DFT results

crystal	case	theory	remark	log10 of the reaction probability per collision from the gas (300 °C, if the layer doesn't block it)
CH3CH2OH* → CH3CHOH* + H* on acac-precovered Mo(110) (2.3 acac/nm²)	1.75 nm² cell, acac: acetylacetonate	harmonic transition-state theory on optB88-vdW//rev-vdW-DF2	the same calculation in rev-vdW-DF2 missed its lab check on clean surfaces' barriers; the layer has a lower arrangement that the search missed; any barrier to entering the layer is left out	-5.9
reaction Rh(cod)(Cp)* → Rh(Cp)* + cod* on Rh(211) precovered with 11.2 H per nm²	1.78 nm² cell, cod: 1,5-cyclooctadiene	harmonic transition-state theory on optB88-vdW//rev-vdW-DF2	the same calculation in rev-vdW-DF2 missed its lab check on clean surfaces' barriers; DFT didn't follow the whole path; may be too fast, as any rise to the separated fragments isn't counted	-0.6
the reaction Ir(MeCp)(chd)* → Ir(cyclo[CH2CHCHCHCHCH])(MeCp)* + H* on Ir(211) precovered with 1.6 (MeCp) per nm²	1.82 nm² cell, chd: 1,3-cyclohexadiene	harmonic transition-state theory on optB88-vdW//rev-vdW-DF2	the same calculation in rev-vdW-DF2 missed its lab check on clean surfaces' barriers; may be too fast, as any rise to the separated fragments isn't counted	0.0
reaction Ru(C2H5)Cp(CO)2* → Ru(C2H4)Cp(CO)2* + H* on Ru(10-15) precovered with 8.9 O per nm²	in-plane cell area 1.69 nm²	harmonic transition-state theory on r²SCAN+rVV10//rev-vdW-DF2	the same calculation in rev-vdW-DF2 missed its lab check on clean surfaces' barriers; the layer has a lower arrangement that the search missed; the layer rearranges into a higher form than its reference, and a lower one may exist; the search may have missed a lower arrangement of the layer; may be too fast, as any rise to the separated fragments isn't counted; further bonds break past the saddle	-0.2